Simulation summary

Within LDA, the NbTiO4 (110) surface (#109) (slab thickness = 9.4 Å) (remark: doubtful: it includes the strain energy of another functional's geometry) is found to have a surface energy per unit area of 1.21 J/m2.
the Pd12W (001) surface (#204) (slab thickness = 3.7 Å) was studied in r²SCAN+SOC (remark: doubtful: it includes the strain energy of another functional's geometry), where its surface energy per unit area equals 1.87 J/m2.
Within GGA-PBEsol, the HfIn2Cl2Br4 (001) surface (#12) (slab thickness = 17.9 Å) is found to have a surface energy per unit area of 0.05 J/m2.
Within GGA-PBEsol, the (111) surface of L12 ZrAl3 (Pm-3m) (9.4 Å film) is found to have a surface energy per unit area of 1.22 J/m2.
The (100) surface of Cd5Se2Te3 (Imm2) (9.0 Å film) was studied in PBEsol+D3(BJ) (remark: doubtful: it includes the strain energy of another functional's geometry), where its surface energy per unit area equals 0.51 J/m2.
the IrBaO5 (001) surface (#2) (slab thickness = 13.2 Å) was studied in r²SCAN+D3(BJ), where its surface energy per unit area equals 0.57 J/m2.
the Al2GeO5 (001) surface (#63) (slab thickness = 4.7 Å) was studied in HSE06, where its surface energy per unit area equals 1.79 J/m2.
the Zn2NiPd3 (010) surface (#65) (slab thickness = 6.3 Å) was studied in GGA-PBEsol, where its surface energy per unit area equals 1.68 J/m2.
A (001) slab of elemental rubidium (Rb) (#139) (slab thickness = 21.3 Å) was studied in r²SCAN+SOC, where its surface energy per unit area equals 0.10 J/m2.
Within r²SCAN+rVV10, the (001) surface of Ru5Ir6Co (Immm) (5.7 Å film) (remark: doubtful: it includes the strain energy of another functional's geometry) is found to have a surface energy per unit area of 3.72 J/m2.
Within HSE06, the α-tellurium(IV) oxide (101) surface (slab thickness = 4.1 Å) (remark: doubtful: it includes the strain energy of another functional's geometry) is found to have a surface energy per unit area of 0.18 J/m2.
Within r²SCAN, the Zr8N2O (010) surface (#12) (slab thickness = 7.6 Å) is found to have a surface energy per unit area of 2.13 J/m2.